hexagonal Rh6ScP4 (space group P-6), Ru-for-Rh substitution (RuRh) (11-fold site), 1 in 18 by DFT-r2SCAN (remark: doubtful: the cells may differ in a second way, such as a distortion that only some of them made, so their differences needn't come from the stated change) => a-axis lattice constant 6.930 Å, c-axis lattice parameter 3.692 Å, average nearest-neighbor distance at the 11-coordinate dopant site 2.676 Å, change in average atomic volume -0.127 %
monoclinic Ta2Zn3O8 (space group C2/c), Ca-for-Zn substitution (CaZn) (site 2 of 2), 1 in 6 by DFT-HSE06 => a-axis lattice constant 8.931 Å, b-axis lattice constant 8.620 Å, c-axis lattice parameter 9.468 Å, average nearest-neighbor distance at the 4-coordinate dopant site 2.239 Å, change in average atomic volume 1.780 %
rhombohedral CrVTaC2 (space group R3m), Si-for-C substitution (Si_C) (next to 3 Ta and 3 V), 1 in 14 by DFT-r2SCAN => a-axis lattice constant 3.041 Å, c-axis lattice parameter 20.54 Å, average nearest-neighbor distance at the 6-coordinate dopant site 2.352 Å, change in average atomic volume 2.961 %
SnSb2Te4 (space group R-3m), I substituting for Te (3-fold site), 1 in 16 by r2SCAN+rVV10 => a-axis lattice constant 4.375 Å, c-axis lattice parameter 41.79 Å, average nearest-neighbor distance at the 3-coordinate dopant site 3.217 Å, change in average atomic volume 1.228 %